Simulation summary

1. tetragonal Cu1 Ga4 La2 Pd3 [P-4m2, No. 115]: DFT-r2SCAN colour CIELAB (L*) 82, colour CIELAB (a*) 1, colour CIELAB (b*) 12, colour CIELAB (C*) 12
2. Nb2PtSe2S4 [C2/m]: r²SCAN+rVV10 colour CIELAB (L*) 66, colour CIELAB (a*) -1, colour CIELAB (b*) -2, colour CIELAB (C*) 2